Computed values

Within HSE06, the H-Ti pair (H$_\text{i}$–Ti$_\text{Al}$) in AlN (charge +1, spin 1/2, about Cs symmetry, nucleus: Al with 4 N at 1.88 to 1.90 Å, 3.21 Å from the atom with the most spin) (remark: this charge is never the stable one) is found to have a ²⁷Al quadrupolar coupling constant of -1.64 MHz, an asymmetry parameter η of 0.14, a spin density integrated over the atom's Voronoi cell of 0.008 electrons, a spin-up minus spin-down s occupation in the atom's PAW sphere of 0.002 electrons, an atomic p spin population ρ$_p$ (PAW sphere) of 0.003 electrons and a N$_d$↑ − N$_d$↓ in the atom's PAW sphere of 0.001 electrons.
Within harmonic transition-state theory on optB88-vdW//rev-vdW-DF2, the reaction CH3C(CH3)CH3* → CH3C(CH2)CH3* + H* on Si-terminated tetragonal WSi2(112) precovered with 7.2 N per nm² (1.24 nm² cell) (remark: the same calculation in rev-vdW-DF2 missed its lab check on clean surfaces' barriers; the surface itself rearranges) is found to have a log10(k$_1$/s⁻¹), forward step, T = 200 °C of -3.3, a log10(k$_1$/s⁻¹), forward step, T = 300 °C of -0.5, a log10(k$_1$/s⁻¹), forward step, T = 400 °C of 1.6 and a log10 of the reverse rate constant in s⁻¹ at 300 °C, per site at unit coverages of 1.7.